DFT results

perturbation theory (r2SCAN) predicts that Cu2MgGeTe4 in I-42m has an ε∞ used in AMSET of 12.4. r2SCAN predicts that Ti2SnO6 in P-31m has a formation energy per atom of -2.79 eV atom⁻¹. r2SCAN's bands fitted to HSE06's (without spin-orbit coupling) gives Mg3CdSb4 in P21 (temperature: 300, bands: hse06, carriers: electrons, doping: 19) a HSE06 bandgap used in the calculation of 1.07 eV. PBEsol predicts that AuPt2Ba in R-3m has a magnetic moment per atom of 0.00 μ_B/atom. r2SCAN gives Cu3Au3Nb2Se8 in P-43m a magnetic moment per atom of 0.00 μ_B/atom. r2SCAN predicts that AlGdSiO in R-3m has a magnetic moment per atom of 0.00 μ_B/atom. r2SCAN+U predicts that W4Si3O16 in P-4 has a formation energy per atom of -2.35 eV atom⁻¹. r2SCAN gives AlPtNb6(111) in Pm-3 an E_surf of 2.26 J m-2. HSE06 gives Ti2PoO6 in Pnma a formation energy per atom of -2.43 eV atom⁻¹. r2SCAN gives ZnIr2Fe2Ti2Si in P-4m2 a volume of 12.8 Å³ per atom. r2SCAN gives MoO2F in P4/mmm a crystal density of 4.25 g cm⁻³, an energy above the convex hull of competing phases of 104 meV atom⁻¹, an E_coh per atom of 5.30 eV atom⁻¹ and a DOS at the Fermi level of 0.17 per eV per atom. r2SCAN predicts that AgYO2 in I41/amd has a crystal density of 6.62 g cm⁻³, an energy above the convex hull of competing phases of 88 meV atom⁻¹ and an E_coh per atom of 5.56 eV atom⁻¹. r2SCAN+rVV10 gives PbYBiZrO6 in R3 a crystal density of 7.68 g cm⁻³, an energy above the convex hull of competing phases of 65 meV atom⁻¹ and an E_coh per atom of 5.95 eV atom⁻¹. r2SCAN gives dysprosium borate in R-3c (remark: 4f moments left out) a magnetic moment per atom of 0.00 μ_B/atom. Boltzmann transport with scattering in proportion to the density of states (r2SCAN's bands fitted to HSE06's, with spin-orbit coupling) predicts that NiCs2Te2 in Pbam (temperature: 600, bands: hse06, doping: 21) has a thermopower at 600 K for electron doping of 10²¹ cm⁻³ in the DOS scattering model of -155 μV K⁻¹ and a thermopower at 600 K for hole doping of 10²¹ cm⁻³ in the DOS scattering model of 38 μV K⁻¹. r2SCAN predicts that Ir5Si3 in P4/nmm has a volume of 14.3 Å³ per atom.